{"compound": "TaNbN2", "space_group": "Fdd2", "method": "GGA-PBEsol", "E_f [eV per atom]": -1.37}
{"compound": "CdS", "space_group": "P63/mmc", "method": "PET-OMAD-S (machine-learned potential)", "E_f [eV per atom]": -0.50, "expt.": "CdS (P63mc): formation enthalpy -161.9 kJ/mol, or -0.839 eV/atom (single crystal, 298 K)"}